Simulation summary

According to r²SCAN+rVV10 shifted to the HSE06 gap, C22H24CdCl2N8O2S2 (P-1) has an E_onset (direct absorption, α = 1/μm) of 4.20 eV, a calculated absorption onset energy minus bandgap of 0.02 eV, an E_onset (direct absorption, α = 10/μm) of 4.23 eV, a coefficient of direct absorption for 589 nm light of 0.00 per μm and an ideal solar cell efficiency for a 0.5 μm thick absorber with direct absorption only of 0.0 %.

According to DFT-r2SCAN, HfZr3C2Sb2 (P3m1) (remark: metallic, and in good metals electrons carry most of the heat) has a Pugh ratio (K/G) of 2.43, a longitudinal elastic wave velocity (vl) of 5.18 km s⁻¹, a speed of sound (transverse waves) of 2.67 km s⁻¹, a mean sound velocity vm of 2.99 km s⁻¹, a Debye temperature of 341 K and a theoretical minimum κL of 0.86 W/m-K.